First-principles data

compound & symmetry & system & functional & result \\
\hline
trigonal HfTiSbP & #156 & P3m1 ordering, 25% unlike pairs & DFT (r2SCAN) & DOS within ~0.4 eV of E$_{F}$ 0.343 states/eV per atom; relative energy E$_{rel}$ (reference: P63mc ordering) 3.113 meV atom⁻¹ \\
orthorhombic HfNb$_{5}$N$_{6}$ & #65 & - & DFT (r2SCAN) & DOS within ~0.4 eV of E$_{F}$ 0.422 states/eV per atom \\
tetragonal PbSiGe$_{2}$ & #115 & ε = -3% along [110], all other strain components zero & DFT (PBEsol) & DOS within ~0.4 eV of E$_{F}$ 0.151 states/eV per atom; elastic strain energy 6.780 meV atom⁻¹; longitudinal stress in uniaxial tension (+) or compression (−) -2.699 GPa \\
hexagonal LiFe$_{6}$P$_{4}$ & #187 & - & DFT (r2SCAN) & DOS within ~0.4 eV of E$_{F}$ 0.644 states/eV per atom; spin polarisation in the vicinity of the Fermi level -39.88 %; highest spin magnetic moment among all atomic sites 2.394 μB \\
tetragonal PtHf & #123 & - & DFT-LDA & DOS within ~0.4 eV of E$_{F}$ 0.892 states/eV per atom \\
orthorhombic Hf$_{4}$CN$_{2}$ & #67 & - & DFT (PBE) & DOS within ~0.4 eV of E$_{F}$ 0.462 states/eV per atom \\
tetragonal bilayer strontium ruthenate & - & ε = +2% along [100], all other strain components zero & DFT (PBE) & DOS within ~0.4 eV of E$_{F}$ 0.381 states/eV per atom; spin polarisation in the vicinity of the Fermi level -28.36 %; highest spin magnetic moment among all atomic sites 1.104 μB; longitudinal stress in uniaxial tension (+) or compression (−) 4.884 GPa \\
W3VS8 & Pmm2 & -1.6% uniaxial strain along [100] & PBE+D3(BJ) & DOS within ~0.4 eV of E$_{F}$ 0.237 states/eV per atom; elastic strain energy 3.308 meV atom⁻¹; longitudinal stress in uniaxial tension (+) or compression (−) -3.853 GPa \\